Simulation summary

According to HSE, a Si dangling bond with three N back-bonds plus an added H atom near the interface between Si3N4 and GaN(1-100) (a-Si3N4 side of interface 1, d = 4.5 Å) (remark: one site in one model; this method missed its lab check) has an A_iso(14N) of the atom with the highest spin population, q = +1 of 23.5 MHz.